Task: estimate the GGA-PBEsol result for the (0001) surface of MnFe2 (P-3m1) (9.7 Å film) (remark: doubtful: it includes the strain energy of another functional's geometry).
Answer: E$_{surf}$ 2.92 J/m²

Q: What does RPBE give for the (010) face of HfTiO$_4$ (hafnium titanate) (P2$_1$2$_1$2) (10.1-Å-thick slab) (remark: doubtful: it includes the strain energy of another functional's geometry)?
A: The E$_{surf}$ is 0.99 J/m².

Task: estimate the GGA-PBE result for the (010) face of In$_2$GaP$_2$As (Imm2) (4.2-Å-thick slab).
Answer: E$_{surf}$ 0.44 J/m²

Task: estimate the LDA result for the (10-10) surface of Ga2InN3 (P-3m1) (10.7 Å film) (remark: doubtful: it includes the strain energy of another functional's geometry).
Answer: E$_{surf}$ 1.98 J/m²